[r²SCAN] Al2Sc (Fd-3m), free-standing 2.84 nm thick (111) film, 25 atomic layers, both faces Al-terminated and cut 1.64 Å above the next Sc layer, 300 K, current along [1-21] (remark: not checked against measurements): ballistic conductance per unit width for a Fermi level shift of -0.2 eV = 17.8 G₀/nm, ballistic conductance per unit width for a Fermi level shift of -0.1 eV = 18.0 G₀/nm, ballistic conductance per unit width for a Fermi level shift of +0.1 eV = 13.4 G₀/nm, ballistic conductance per unit width for a Fermi level shift of +0.2 eV = 12.1 G₀/nm
[r2SCAN on rescaled PBEsol geometries] Co (P63/mmc, No. 194), freestanding 1.19 nm (0001) film, 6 atomic layers thick, top surface covered by an ordered oxygen overlayer at 9.6 atoms nm⁻², T = 300 K, current ∥ [1-100] (remark: not checked against measurements): ballistic conductance normalised to width = 12.3 G₀/nm, ballistic conductance per unit cross-sectional area = 0.795 ×10¹⁵ S/m², conductance per unit cross section relative to bulk in the ballistic limit = 0.773, σ/σ_bulk in the constant relaxation time approximation with τ = τ_bulk = 0.666, relative contribution of the majority spin channel to the total ballistic conductance = 48 %